Calculated properties

We ran HSE06 hybrid DFT on an N dangling bond (backed by two Si) near the interface of Si3N4 on the polar faces of Al0.25Ga0.75N (1.8 Å into the amorphous Si3N4 from interface 2, the N face, (000-1), of Al0.25Ga0.75N against Si3N4, total charge 0, reaction: among the atoms of N• + H2, a step that breaks N-H and N-H and forms N-Si, N-H and Si-H) (remark: one path at one site in one model; a more direct path may be much lower; the dangling bond's spin starts on another atom; more than one step, with one saddle converged; not checked against measurements) and found that its ΔETS vs. DB⁰ + H2(g) is 0.02 eV.